Computed values

thermal ALD of Mo2N by sequential MoCl4 and then (CH3)2NNH2 exposures on Mo/N-terminated β-phase Mo2N(001), doses: 10 Pa for 2 s then 100 Pa for 10 s, with 5 s purges
functional: a mean-field microkinetic model on rev-vdW-DF2 (worse than guessing on published processes)
remark: this model missed its lab check; the model lacks some of a nitride's states, so a lack of growth may be false; no growth of Mo2N, with solid C favoured; that may be false, as this functional puts deposition too far uphill
net per-cycle Mo growth at 200 °C: 0.00 atoms/nm²
net per-cycle N growth at 200 °C: 0.028 atoms/nm²
net per-cycle Mo growth at 400 °C: 0.00 atoms/nm²
net per-cycle N growth at 400 °C: 0.00 atoms/nm²

thermally activated (plasma-free) ALD of Mo5Si3 on Mo5Si3(110) with Si termination, half-cycles in the order MoOCl4, SiH2Cl2, doses: 10 Pa for 2 s then 100 Pa for 10 s, with 5 s purges
functional: a mean-field microkinetic model on rev-vdW-DF2 (worse than guessing on published processes)
remark: this model missed its lab check; some by-products' volatility is assumed; saturation is unsure, as dense layers rebuild the surface; no growth of Mo5Si3, with solid SiO2 favoured; that may be false, as this functional puts deposition too far uphill
net per-cycle Mo growth at 100 °C: 0.00 atoms/nm²
net per-cycle Si growth at 100 °C: 0.00 atoms/nm²
net per-cycle Mo growth at 200 °C: 0.00 atoms/nm²
net per-cycle Si growth at 200 °C: 0.00 atoms/nm²
net per-cycle Mo growth at 300 °C: 0.00 atoms/nm²
net per-cycle Si growth at 300 °C: 0.00 atoms/nm²

thermal MoBr4–SiH3CH3 ALD cycle for MoSi2 on the Mo/Si-terminated (110) face of tetragonal MoSi2, doses: 10 Pa for 2 s then 100 Pa for 10 s, with 5 s purges
functional: a mean-field microkinetic model on RPBE//rev-vdW-DF2 (worse than guessing on published processes)
remark: this model missed its lab check; growth from the precursor alone may be false; saturation is unsure, as dense layers rebuild the surface; self-limited growth, off the film's composition, with solid C favoured
net per-cycle Mo growth at 300 °C: 0.47 atoms/nm²
net per-cycle Si growth at 300 °C: 0.42 atoms/nm²

thermal ALD of Mo on Mo(111) using MoO2Br2 and B2H6, doses: 10 Pa for 2 s then 100 Pa for 10 s, with 5 s purges
functional: a mean-field microkinetic model on RPBE//rev-vdW-DF2 (worse than guessing on published processes)
remark: this model missed its lab check; a real surface may go on oxidising; saturation is unsure, as dense layers rebuild the surface; no growth of Mo, with solid MoB2 favoured; that may be false, as this functional puts deposition too far uphill
net per-cycle Mo growth at 100 °C: 0.00 atoms/nm²